We ran r2SCAN+rVV10 on CrTiAs in P-62m, no. 189 and found that its formation energy is -0.65 eV per atom.
We ran r2SCAN+U on MnUTiO6 in P312 and found that its formation energy is -2.94 eV per atom.
We ran r2SCAN+rVV10 on PbTl2ThPo4 in P2/m, no. 10 and found that its formation energy is -0.60 eV per atom.
We ran r2SCAN+rVV10 on PbLiBr3 in Pnma, no. 62 and found that its formation energy is -1.33 eV per atom.
We ran r²SCAN on FeMn3Lu2 in R-3m, no. 166 and found that its formation energy is -0.04 eV per atom.
We ran r²SCAN on In6HgPt2Gd in I4/mmm, no. 139 and found that its formation energy is -0.56 eV per atom.
When Ni3TlO6 in C2/m, no. 12 is calculated with r2SCAN+U, the formation energy is -0.89 eV per atom.
We ran r2SCAN+rVV10 on PaLi3Se4 in I-43m, no. 217 and found that its formation energy is -1.48 eV per atom.
We ran r²SCAN on Cu2SrLi2N2 in I4_1/amd, no. 141 and found that its formation energy is -0.45 eV per atom.
We ran r²SCAN on AlMgKH6 in I4/mmm, no. 139 and found that its formation energy is -0.20 eV per atom.
We ran r²SCAN on RuFeSr4O8 in P4/mmm, no. 123 and found that its formation energy is -2.44 eV per atom.
We ran HSE on Be2SrF6 in P2, no. 3 and found that its formation energy is -3.61 eV per atom.
We ran r²SCAN on Co2CaB2 in Cccm, no. 66 and found that its formation energy is -0.31 eV per atom.
We ran r²SCAN on CuFe(CN)2 in R3m and found that its formation energy is 0.46 eV per atom.
When FeCaGe in P4/nmm, no. 129 is calculated with r2SCAN+rVV10, the formation energy is -0.41 eV per atom.
We ran r²SCAN on SrNbS2 in R-3m and found that its formation energy is -1.48 eV per atom.